HSEsol predicts that the (010) surface plane of orthorhombic OsTe2 (space group Pnnm, No. 58) (d_slab = 6.4 Å) (remark: doubtful: it includes the strain energy of another functional's geometry) has a specific surface energy of 1.35 J m-2.
EAM (force field) gives the (11-20) surface plane of hexagonal CoCu2 (space group P-6m2, No. 187) (d_slab = 4.9 Å) a specific surface energy of 1.88 J m-2.
PBEsol predicts that the (110) surface plane of cubic Co3Al (space group Fm-3m, No. 225) (d_slab = 7.9 Å) has a specific surface energy of 2.39 J m-2.
r2SCAN predicts that the (110) surface of Ti3Ru (space group P4/mmm) (4.3 Å film) has a specific surface energy of 2.02 J m-2.
r2SCAN gives the (100) surface plane of tetragonal SrPd2GaSi (space group P4/nmm, No. 129) (d_slab = 4.3 Å) a specific surface energy of 0.96 J m-2.
r2SCAN predicts that the (100) surface plane of tetragonal Ti2Ni2CuAl5 (space group P4/mbm, No. 127) (d_slab = 8.7 Å) has a specific surface energy of 2.07 J m-2.
HSE06 gives the (100) surface plane of tetragonal NbZnGa (space group P4/nmm, No. 129) (d_slab = 5.5 Å) (remark: doubtful: it includes the strain energy of another functional's geometry) a specific surface energy of 2.00 J m-2.
HSE06 gives the (110) surface plane of tetragonal ordered Mg0.2Zn0.8Pt (space group P4/mmm, No. 123) (d_slab = 8.1 Å) (remark: doubtful: it includes the strain energy of another functional's geometry) a specific surface energy of 1.68 J m-2.
PBEsol gives the (100) surface plane of orthorhombic ordered Ga0.5Al0.5Sb (space group Pmn21, No. 31) (d_slab = 17.3 Å) a specific surface energy of 0.53 J m-2.
r2SCAN+D4+SOC predicts that the (001) surface plane of orthorhombic BiF3 (space group Cmcm, No. 63) (d_slab = 10.9 Å) (remark: doubtful: it includes the strain energy of another functional's geometry) has a specific surface energy of 0.47 J m-2.
HISS gives the (11-20) surface plane of trigonal Mg6Pd2Zn (space group P-3m1, No. 164) (d_slab = 4.6 Å) (remark: doubtful: it includes the strain energy of another functional's geometry) a specific surface energy of 0.80 J m-2.
LDA gives the (010) surface plane of orthorhombic ordered In0.8Ga0.2P0.8Sb0.2 (space group Imm2, No. 44) (d_slab = 8.4 Å) (remark: doubtful: it includes the strain energy of another functional's geometry) a specific surface energy of 0.69 J m-2.